First-principles data

When the gas-phase reaction OsO3 → OsO2 + O is calculated with ωB97M(2)//PBE0-D3(BJ) (remark: not checked against measurements), the bond dissociation enthalpy (BDE) at 298 K is 611.3 kJ mol⁻¹.
We ran r2SCAN-D4//PBE0-D3(BJ) on the gas-phase reaction TaF4Br → TaF4 + Br and found that its bond dissociation enthalpy (BDE) at 298 K is 354.8 kJ mol⁻¹.
We ran PBE0-D3(BJ) on the gas-phase reaction InF3(NH3) → InF3 + NH3 (remark: this method missed its lab check) and found that its bond dissociation enthalpy (BDE) at 298 K is 137.0 kJ mol⁻¹ and its ΔS_rxn at 298 K and 1 bar is 129 J/(mol K).
We ran ωB97M-V//PBE0-D3(BJ) on the gas-phase reaction ScCp2(OtBu) → ScCp2 + OtBu (remark: not checked against measurements; unsure, as CCSD(T) disagrees) and found that its bond dissociation enthalpy (BDE) at 298 K is 440.2 kJ mol⁻¹, its reaction free energy at 298 K and 1 bar is 382 kJ mol⁻¹, its reaction free energy at 500 K and 1 bar is 342 kJ mol⁻¹ and its reaction free energy at 700 K and 1 bar is 302 kJ mol⁻¹.
When the gas-phase reaction HfI(OMe)3 → Hf(OMe)3 + I is calculated with r2SCAN-D4//PBE0-D3(BJ) (remark: not checked against measurements), the bond dissociation enthalpy (BDE) at 298 K is 367.4 kJ mol⁻¹.
We ran r2SCAN-D4//PBE0-D3(BJ) on the gas-phase reaction BMeF2 → BMeF + F (remark: not checked against measurements) and found that its bond dissociation enthalpy (BDE) at 298 K is 702.2 kJ mol⁻¹.
When the gas-phase reaction InMe2Br → InMeBr + Me is calculated with PBE0-D3(BJ) (remark: not checked against measurements), the bond dissociation enthalpy (BDE) at 298 K is 250.1 kJ mol⁻¹ and the ΔS_rxn at 298 K and 1 bar is 155 J/(mol K).
We ran PBE0-D3(BJ) on the gas-phase reaction Si(CH2tBu)Cl3 → SiCl3 + CH2tBu and found that its bond dissociation enthalpy (BDE) at 298 K is 361.1 kJ mol⁻¹ and its ΔS_rxn at 298 K and 1 bar is 200 J/(mol K).